Computed values

ScNbO4 (space group I41/a, no. 88)
functional: GGA-PBEsol
heat of formation: -3.13 eV/atom

ordered Al1.5Ga0.5PBi (space group C2, no. 5)
functional: PBEsol+D3(BJ)
heat of formation: -0.12 eV/atom

Ga2AlN2P (space group P3m1, no. 156)
functional: OFR2
heat of formation: -0.57 eV/atom

alpha-NaAlO2 (space group R-3m, no. 166)
functional: GGA-PBEsol
heat of formation: -2.63 eV/atom
observed: NaAlO2 (Pna21): formation enthalpy = -1133 kJ/mol (298 K)

RbBiSeTe (space group R3m, no. 160)
functional: MACE-MPA-0 (machine-learned potential)
heat of formation: -0.72 eV/atom

YCuSi (space group P-6m2)
functional: GGA-PBEsol
heat of formation: -0.70 eV/atom

ordered AlP0.5As0.5 (space group I-42d, no. 122)
functional: PET-OMat-S+D3(BJ) (machine-learned potential)
heat of formation: -0.49 eV/atom

AgRuAu2 (space group I-4m2)
functional: DFT-LDA
heat of formation: 0.43 eV/atom

Al4BAs3P2 (space group R3m)
functional: PET-OMat-S (machine-learned potential)
heat of formation: -0.33 eV/atom

SrBiO3 (space group R-3, no. 148)
functional: HSE
heat of formation: -1.77 eV/atom

ZrSn3Te8 (space group P2/m, no. 10)
functional: OFR2
remark: doubtful: it includes the strain energy of another functional's geometry
heat of formation: -0.26 eV/atom

ordered GeS0.8Te0.2 (space group I-4m2, no. 119)
functional: GGA-PBEsol
heat of formation: -0.02 eV/atom

LiAlTe2 (space group I-42d, no. 122)
functional: PET-OMat-S (machine-learned potential)
heat of formation: -0.73 eV/atom

Al3P2As (space group I-4m2, no. 119)
functional: GGA-PBEsol
heat of formation: -0.52 eV/atom

Ti4PtAg (space group P4/mmm, no. 123)
functional: AM05
remark: doubtful: it includes the strain energy of another functional's geometry
heat of formation: -0.36 eV/atom

AgInS2O8 (space group C2/m, no. 12)
functional: HSE
heat of formation: -1.36 eV/atom

NbPtSi (space group P63mc)
functional: PET-OMat-S (machine-learned potential)
heat of formation: -0.60 eV/atom

GaAl2As3 (space group C2221, no. 20)
functional: r²SCAN
heat of formation: -0.57 eV/atom

Ni4Mg3In5 (space group P-43m, no. 215)
functional: r2SCAN+rVV10
heat of formation: -0.11 eV/atom

TaGe2 (space group P4/nmm, no. 129)
functional: r²SCAN
heat of formation: -0.13 eV/atom

ordered Ti0.25Zr0.75 (space group Pmm2, no. 25)
functional: DFT-LDA
remark: doubtful: it includes the strain energy of another functional's geometry
heat of formation: 0.05 eV/atom

ordered RbLiCdSe1.5S0.5 (space group C2, no. 5)
functional: PET-MAD-S 1.6 (machine-learned potential)
heat of formation: -1.24 eV/atom

CaSO4 (space group I41/amd, no. 141)
functional: r²SCAN
heat of formation: -2.42 eV/atom
observed: CaSO4 (β): formation enthalpy = -1420.8 kJ/mol (298 K)

ZrAu2Ga (space group Fm-3m)
functional: PET-OMat-S (machine-learned potential)
heat of formation: -0.47 eV/atom